Calculated properties

1. Al2 C2 Hf3 Nb1 [P3m1]: r²SCAN unscreened free-carrier plasma energy ħω_p 3.49 eV, lowest principal unscreened plasma frequency 2.51 eV, ħω of the lowest plasmon 17.75 eV, solar absorptance α_s (opaque) 49 %, luminous transmittance T_lum for a 10 nm thin film 29 %, hyperbolic spectral bandwidth Δ(ħω) 0.00 eV
2. Cu9 In2 Sc1 [R-3m]: r²SCAN unscreened free-carrier plasma energy ħω_p 4.99 eV, lowest principal unscreened plasma frequency 4.76 eV, ħω of the lowest plasmon 11.81 eV, quasi-static Q_LSPR (−ε_1/ε_2) at 633 nm 0.63, solar absorptance α_s (opaque) 28 %, luminous transmittance T_lum for a 10 nm thin film 25 %
3. Ti2Ta3Rh [C2/m]: r²SCAN unscreened free-carrier plasma energy ħω_p 3.89 eV, lowest principal unscreened plasma frequency 2.72 eV, ħω of the lowest plasmon 20.28 eV, quasi-static Q_LSPR (−ε_1/ε_2) at 633 nm 0.22, solar absorptance α_s (opaque) 36 %, luminous transmittance T_lum for a 10 nm thin film 20 %
4. Ca3 Ge2 Pt1 Sn3 [P-62m]: r²SCAN unscreened free-carrier plasma energy ħω_p 4.14 eV, lowest principal unscreened plasma frequency 3.24 eV, ħω of the lowest plasmon 13.24 eV, quasi-static Q_LSPR (−ε_1/ε_2) at 633 nm 0.00, solar absorptance α_s (opaque) 43 %, luminous transmittance T_lum for a 10 nm thin film 22 %
5. Ca2ScZn3 [Cmmm]: r²SCAN unscreened free-carrier plasma energy ħω_p 4.14 eV, lowest principal unscreened plasma frequency 3.31 eV, ħω of the lowest plasmon 12.18 eV, quasi-static Q_LSPR (−ε_1/ε_2) at 633 nm 0.29, solar absorptance α_s (opaque) 39 %, luminous transmittance T_lum for a 10 nm thin film 36 %
6. Ga2 Nb1 V2 [C2/m]: r²SCAN unscreened free-carrier plasma energy ħω_p 3.42 eV, lowest principal unscreened plasma frequency 2.66 eV, ħω of the lowest plasmon 18.82 eV, solar absorptance α_s (opaque) 42 %, luminous transmittance T_lum for a 10 nm thin film 19 %, hyperbolic spectral bandwidth Δ(ħω) 0.00 eV
7. Ta5Sn2Si [I4/mcm]: r²SCAN unscreened free-carrier plasma energy ħω_p 3.21 eV, lowest principal unscreened plasma frequency 2.79 eV, ħω of the lowest plasmon 19.92 eV, solar absorptance α_s (opaque) 44 %, luminous transmittance T_lum for a 10 nm thin film 21 %, hyperbolic spectral bandwidth Δ(ħω) 0.00 eV
8. B6 Ta2 V1 [P6/mmm]: r²SCAN unscreened free-carrier plasma energy ħω_p 6.04 eV, lowest principal unscreened plasma frequency 5.44 eV, quasi-static Q_LSPR (−ε_1/ε_2) at 633 nm 0.91, solar absorptance α_s (opaque) 27 %, luminous transmittance T_lum for a 10 nm thin film 27 %, mean ε2 over 800–2500 nm (interband only, no Drude term) 57
9. Bi5 In1 Sr2 [I4/mmm]: r2SCAN+rVV10 unscreened free-carrier plasma energy ħω_p 5.87 eV, lowest principal unscreened plasma frequency 5.47 eV, ħω of the lowest plasmon 12.25 eV, quasi-static Q_LSPR (−ε_1/ε_2) at 633 nm 1.2, solar absorptance α_s (opaque) 23 %, luminous transmittance T_lum for a 10 nm thin film 25 %
10. Co1 Cu1 Rh1 Ti1 [Pmmm]: r²SCAN unscreened free-carrier plasma energy ħω_p 3.75 eV, lowest principal unscreened plasma frequency 2.91 eV, ħω of the lowest plasmon 11.45 eV, solar absorptance α_s (opaque) 38 %, luminous transmittance T_lum for a 10 nm thin film 8 %, hyperbolic spectral bandwidth Δ(ħω) 0.00 eV
11. Y6InS4 [Cmcm]: r²SCAN unscreened free-carrier plasma energy ħω_p 2.41 eV, lowest principal unscreened plasma frequency 1.58 eV, ħω of the lowest plasmon 13.04 eV, quasi-static Q_LSPR (−ε_1/ε_2) at 633 nm 0.53, solar absorptance α_s (opaque) 45 %, luminous transmittance T_lum for a 10 nm thin film 46 %
12. TaWTe4 [Pmn21]: r2SCAN+rVV10 unscreened free-carrier plasma energy ħω_p 2.39 eV, lowest principal unscreened plasma frequency 1.30 eV, ħω of the lowest plasmon 19.07 eV, solar absorptance α_s (opaque) 60 %, luminous transmittance T_lum for a 10 nm thin film 42 %, hyperbolic spectral bandwidth Δ(ħω) 0.00 eV
13. Eu [Cmme]: r²SCAN unscreened free-carrier plasma energy ħω_p 1.61 eV, lowest principal unscreened plasma frequency 0.95 eV, ħω of the lowest plasmon 8.85 eV, quasi-static Q_LSPR (−ε_1/ε_2) at 633 nm 0.39, solar absorptance α_s (opaque) 45 %, luminous transmittance T_lum for a 10 nm thin film 38 %
14. Nb6OsPt [Pm-3]: r²SCAN unscreened free-carrier plasma energy ħω_p 3.81 eV, ħω of the lowest plasmon 22.51 eV, quasi-static Q_LSPR (−ε_1/ε_2) at 633 nm 0.21, solar absorptance α_s (opaque) 33 %, luminous transmittance T_lum for a 10 nm thin film 12 %, mean ε2 over 800–2500 nm (interband only, no Drude term) 66
15. MgNi4Sb [F-43m]: r²SCAN unscreened free-carrier plasma energy ħω_p 3.11 eV, ħω of the lowest plasmon 16.36 eV, quasi-static Q_LSPR (−ε_1/ε_2) at 633 nm 0.23, solar absorptance α_s (opaque) 38 %, luminous transmittance T_lum for a 10 nm thin film 22 %, mean ε2 over 800–2500 nm (interband only, no Drude term) 50
16. Ga1 N1 Sr2 [Pnma]: r2SCAN+rVV10 unscreened free-carrier plasma energy ħω_p 1.54 eV, lowest principal unscreened plasma frequency 1.39 eV, ħω of the lowest plasmon 1.73 eV, width of the transparent region above the plasmon frequency 0.00 eV, solar absorptance α_s (opaque) 61 %, luminous transmittance T_lum for a 10 nm thin film 61 %